Computed values

r2SCAN gives CoRhPd4 (No. 12) a mean Bader atomic volume of cobalt of 11.3 Å3, a mean Bader atomic volume of rhodium of 14.7 Å3 and a mean Bader atomic volume of palladium of 15.0 Å3.